Simulation summary

At the r2SCAN meta-GGA level, BaGe6 [Cmcm] shows a density of 5.89 g/cm3, an energy above the convex hull of competing phases of 91 meV atom⁻¹, a cohesive energy (E_coh) of 3.80 eV per atom and a D(EF) of 0.31 per eV per atom.

At the r2SCAN meta-GGA level, PrB3O6 [C2/c] shows a density of 4.33 g/cm3 and an energy above the convex hull of competing phases of -1 meV atom⁻¹.

According to r²SCAN+rVV10, pyrite-type ZnSe2 [Pa-3] has a density of 6.01 g/cm3, an energy above the convex hull of competing phases of 107 meV atom⁻¹ and a cohesive energy (E_coh) of 2.81 eV per atom.

According to r²SCAN+U, rutile chromium dioxide [#136] has a density of 4.90 g/cm3, an energy above the convex hull of competing phases of -26 meV atom⁻¹ and a D(EF) of 0.14 per eV per atom. When it is measured, the density is 4.9 g/cm³.

According to r²SCAN+rVV10, Bi2Pd3Se2 [#12] has a density of 9.76 g/cm3, an energy above the convex hull of competing phases of 5 meV atom⁻¹, a cohesive energy (E_coh) of 3.79 eV per atom and a D(EF) of 0.28 per eV per atom.

According to r2SCAN meta-GGA, CdHfF6 [R-3] has a density of 4.91 g/cm3, an energy above the convex hull of competing phases of 22 meV atom⁻¹ and a cohesive energy (E_coh) of 5.05 eV per atom.

According to r²SCAN+rVV10, aluminum iodide [#14] has a density of 4.13 g/cm3 and a cohesive energy (E_coh) of 2.75 eV per atom. When AlI3 (P21/c) is measured, the density is 3.98 g/cm³ (288 to 298 K) and the cohesive energy is 209 kcal/mol (298 K).

According to r²SCAN+rVV10, bismuth sulfobromide [#156] has a density of 5.96 g/cm3, an energy above the convex hull of competing phases of 51 meV atom⁻¹ and a cohesive energy (E_coh) of 2.97 eV per atom. Measurements on BiSBr (Pnma) find a density of 6.83 g/cm³ (298 K, X-ray).

According to DFT (PBEsol), RuCaGe [#129] has a density of 5.86 g/cm3 and a D(EF) of 0.39 per eV per atom.

At the r2SCAN meta-GGA level, Th2SrN2H4 [#139] shows a density of 6.70 g/cm3 and a cohesive energy (E_coh) of 4.78 eV per atom.

At the r2SCAN meta-GGA level, PbSr2Na2O5 [#2] shows a density of 5.71 g/cm3, an energy above the convex hull of competing phases of 32 meV atom⁻¹ and a cohesive energy (E_coh) of 4.33 eV per atom.

At the r²SCAN+rVV10 level, NaTe3 [#129] shows a density of 5.34 g/cm3, an energy above the convex hull of competing phases of 82 meV atom⁻¹, a cohesive energy (E_coh) of 2.55 eV per atom and a D(EF) of 0.24 per eV per atom.

According to DFT (PBEsol), PtPd4ScH4 [#65] has a density of 10.98 g/cm3 and a D(EF) of 0.20 per eV per atom.

At the r²SCAN+rVV10 level, thallium hexachlorostannate [#225] shows a density of 5.11 g/cm3 and a cohesive energy (E_coh) of 3.09 eV per atom.

At the r2SCAN meta-GGA level, Al3Mn2Th [#191] shows a density of 6.45 g/cm3, an energy above the convex hull of competing phases of -35 meV atom⁻¹, a cohesive energy (E_coh) of 4.27 eV per atom and a D(EF) of 0.50 per eV per atom.

According to r2SCAN meta-GGA, OsMgYH6 [#216] has a density of 6.18 g/cm3, an energy above the convex hull of competing phases of 88 meV atom⁻¹, a cohesive energy (E_coh) of 3.54 eV per atom and a D(EF) of 0.36 per eV per atom.

At the r²SCAN+rVV10 level, GaCa2SiI [#160] shows a density of 3.90 g/cm3, a cohesive energy (E_coh) of 3.70 eV per atom and a D(EF) of 0.048 per eV per atom.

At the r2SCAN meta-GGA level, Ti3NbGa2 [P-3m1] shows a density of 6.46 g/cm3, an energy above the convex hull of competing phases of -21 meV atom⁻¹, a cohesive energy (E_coh) of 4.83 eV per atom and a D(EF) of 0.73 per eV per atom.

At the r2SCAN meta-GGA level, InGeP [#156] shows a density of 4.86 g/cm3, an energy above the convex hull of competing phases of 35 meV atom⁻¹ and a cohesive energy (E_coh) of 3.44 eV per atom.

At the r2SCAN meta-GGA level, RbSbBF7 [#198] shows a density of 3.51 g/cm3, an energy above the convex hull of competing phases of 17 meV atom⁻¹ and a cohesive energy (E_coh) of 4.49 eV per atom.

At the r2SCAN meta-GGA level, lanthanum scandate [#74] shows a density of 5.79 g/cm3, an energy above the convex hull of competing phases of 16 meV atom⁻¹ and a cohesive energy (E_coh) of 7.11 eV per atom. When LaScO3 (perovskite, Pnma) is measured, the density is 5.786 g/cm³ (from unit-cell volume).

According to r²SCAN+rVV10, NaK2P [#216] has a density of 2.09 g/cm3, an energy above the convex hull of competing phases of 51 meV atom⁻¹ and a cohesive energy (E_coh) of 2.00 eV per atom.

According to r2SCAN meta-GGA, FeCaLiAs2 [#10] has a density of 4.09 g/cm3, an energy above the convex hull of competing phases of 12 meV atom⁻¹ and a cohesive energy (E_coh) of 3.61 eV per atom.

At the r2SCAN meta-GGA level, CdLiBS3 [#1] shows a density of 3.10 g/cm3, an energy above the convex hull of competing phases of 42 meV atom⁻¹ and a cohesive energy (E_coh) of 3.79 eV per atom.

According to vdW-DF3-opt2, tantalum diarsenide [#12] has a density of 10.16 g/cm3, an energy above the convex hull of competing phases of -111 meV atom⁻¹ and a D(EF) of 0.08 per eV per atom. Measurements on it find a density of 10.34 g/cm³ (NbAs2 type, X-ray density, X-ray diffraction).

At the r2SCAN meta-GGA level, VH2BO5 [#2] shows a density of 2.89 g/cm3, an energy above the convex hull of competing phases of 57 meV atom⁻¹ and a cohesive energy (E_coh) of 5.28 eV per atom.

At the r²SCAN+rVV10 level, AgCaCl3 [#161] shows a density of 3.35 g/cm3, an energy above the convex hull of competing phases of 25 meV atom⁻¹ and a cohesive energy (E_coh) of 3.79 eV per atom.

At the r²SCAN+rVV10 level, magnesium indium telluride [#82] shows a density of 5.15 g/cm3, an energy above the convex hull of competing phases of -17 meV atom⁻¹ and a cohesive energy (E_coh) of 3.05 eV per atom. In the lab, MgIn2Te4 (β-Cu2HgI4 type, I-42m) shows a density of 5.39 g/cm³.

At the r2SCAN meta-GGA level, FeRh2Ge [#139] shows a density of 10.30 g/cm3, an energy above the convex hull of competing phases of 9 meV atom⁻¹, a cohesive energy (E_coh) of 5.26 eV per atom and a D(EF) of 0.26 per eV per atom.

According to r2SCAN meta-GGA, BiLaS2Cl2 [#31] has a density of 4.95 g/cm3, an energy above the convex hull of competing phases of 44 meV atom⁻¹ and a cohesive energy (E_coh) of 4.18 eV per atom.

At the r2SCAN meta-GGA level, FeCo2O6 [#12] shows a density of 5.53 g/cm3, a cohesive energy (E_coh) of 4.64 eV per atom and a D(EF) of 0.329 per eV per atom.

At the r2SCAN meta-GGA level, Mg2SeS [P-4m2] shows a density of 2.71 g/cm3, an energy above the convex hull of competing phases of 26 meV atom⁻¹ and a cohesive energy (E_coh) of 3.77 eV per atom.